Computed values

Formula; Space group; Case; Theory; Remark; Result
LaMnGeO5; P-1; -; r2SCAN+U; without LO-TO splitting; highest-frequency Γ mode without LO–TO splitting 790 1/cm
PrSbO4; P21/c; -; DFT (r2SCAN); -; "rms displacement of Pr along the a axis at 298 K 0.085 angstrom; rms displacement of Pr along the b axis at 298 K 0.067 angstrom; u_rms of Pr along c at 298 K 0.060 angstrom; rms displacement of Sb along the a axis at 298 K 0.059 angstrom; rms displacement of Sb along the b axis at 298 K 0.057 angstrom; u_rms of Sb along c at 298 K 0.053 angstrom"
LiZnPO4·H2O; Pna21, orthorhombic; holes; HSE06+SOC; The holes are so heavy that they may hop rather than move in bands, which the calculation assumes; "thermopower S with 1e+18 carriers/cm³ at 900 K 842 μV/K; thermopower S with 1e+19 carriers/cm³ at 900 K 643 μV/K; thermopower S with 1e+20 carriers/cm³ at 900 K 445 μV/K; thermopower S with 1e+21 carriers/cm³ at 900 K 247 μV/K"
La3FeO6; Cmc21, orthorhombic; -; r2SCAN+U and HSE06; signs depend on the cell's orientation; "piezoelectric modulus e15 0.18 C/m²; piezoelectric modulus e24 0.05 C/m²; piezoelectric modulus e31 -0.18 C/m²; piezoelectric modulus e32 -0.33 C/m²; piezoelectric modulus e33 -0.01 C/m²"
Ba2LaInO5; Cmc21; -; DFT (r2SCAN); -; "optical permittivity ε_opt 4.15; ionic part of the relative permittivity 16.1; RI 2.04; optical birefringence 0.089; normal-incidence reflectivity from ε_∞ 0.117; electronic polarisability 19.3 Å³ per formula unit"
NdPdAs; P63/mmc; -; hybrid DFT (HSE06); -; "intrinsic S_aa(300 K) -4 μV/K; intrinsic S_aa(600 K) 2 μV/K; intrinsic S_aa(900 K) 8 μV/K; intrinsic S_cc(300 K) -60 μV/K; intrinsic S_cc(600 K) -97 μV/K; intrinsic S_cc(900 K) -116 μV/K"
YPtSb; F-43m; -; DFT (r2SCAN); signs depend on the cell's orientation; piezoelectric coefficient d14 6.7 pC/N
Ba2CuF6; Cmce, orthorhombic; for T = 300 K; DFT (r2SCAN); -; "phononic part of the thermal conductivity 0.95 W m-1 K-1; isotopically pure lattice thermal conductivity 0.95 W m-1 K-1; lattice thermal conductivity κ_L for 100 nm grains 0.89 W m-1 K-1; thermal diffusivity due to phonons 0.39 mm²/s; constant-volume heat capacity 2.46 MJ/(m³ K); specific-heat-weighted anharmonic phonon linewidth in percent of frequency 7.8"